DFT results

Al15C32HfLu20Pa3Zr (P1)
functional: r²SCAN
magnetic moment: 0.0 μB/atom

Cs3F16K3Mg5 (I4mm)
functional: r2SCAN+rVV10
density: 4.07 g/cm³
energy above competing phases: 14 meV/atom
cohesive energy: 4.59 eV/atom

C10CaThY6 (Pm)
functional: r²SCAN
formation energy: -0.4 eV/atom

Cd2GaSbTe3Zn (Pmn2_1)
functional: HSE
calculated least direct gap: 1.34 eV
calculated band gap with spin-orbit coupling: 1.12 eV